Computed values

LAK gives Nb_Hf in the TiN(001)/a-HfO₂/TiN(001) stack with 5.2 excess O per nm² (distance to the outermost electrode plane 2.6 Å, interface 1, neighbours: 1 N, 7 O, sheet density 8.6×10¹³ cm⁻²) (remark: one site in one model; not checked against measurements) a formation energy at the electrode's Fermi level (against bcc Nb and hcp Hf) of 2.54 eV. LAK gives H_i in a supercell of m-HfO₂(010) between Mo(110) electrode slabs (monoclinic HfO₂ side of interface 1, 7.6 Å from the outer electrode plane, sheet density 9.4×10¹³ cm⁻²) (remark: one site in one model; only one void was searched; not checked against measurements) a defect formation energy at the electrode Fermi level, referenced to H₂ molecules of 1.34 eV.